Compound, Symmetry, Case, Theory, Remark, Result
Hf2ZrGeO8, I-42m, "neutral F interstitial, 24-atom cell", DFT-PBEsol, -, total spin moment per cell 0.905 μ_B; highest spin magnetic moment among all atomic sites 0.091 μ_B
Zr5In, Cmmm, -, DFT (LDA), doubtful: it includes the strain energy of another functional's geometry, E_f -0.2 eV/atom
Na2HgF4, C2/m, -, hybrid DFT (HSE06), -, computed Eg 4.3 eV
AgBO2, C2/m, "neutral missing O atom (V_O) (site 1 of 2), 32-atom supercell", hybrid DFT (HSE06), -, computed largest eigenvalue gap in the neighborhood of the Fermi level 2.484 eV; computed HOMO-LUMO gap 2.484 eV
MgZr6Al, P4/mmm, -, r2SCAN+rVV10, -, average DOS within approximately ±0.4 eV of the Fermi level 0.873 states/eV per atom
Cd2SnS2Se, P3m1, -, hybrid DFT (HSE06), -, computed largest eigenvalue gap in the neighborhood of the Fermi level 0.429 eV; computed HOMO-LUMO gap 0.429 eV
Sr2LuBiO6, R-3, -, DFT (r2SCAN), -, lattice constant a 5.953 angstrom; cell parameter along the c axis 14.35 angstrom
ordered CaSnAs0.5P0.5, -, "(110)-oriented film, t ≈ 12 Å, outermost Ca atoms replaced with Ba", HISS+SOC, -, work function 3.0 eV
rhombohedral MoB2, -, "Sc substituting for Mo (Sc_Mo), 1 in every 8 substituted", DFT-PBEsol, -, average DOS within approximately ±0.4 eV of the Fermi level 0.249 states/eV per atom
Y4Ir2Pd(0001) surface, R-3m, film 15.6 angstroms in thickness, DFT (r2SCAN), -, γ_surf 1.0 J/m²
Sc4ZrAg5(110) surface, P4/mmm, film 7.1 angstroms in thickness, r2SCAN+D3(BJ)-ATM, -, work function 3.6 eV
Ba2MgF6, I4/mmm, -, DFT (r2SCAN), -, computed min. direct gap 7.657 eV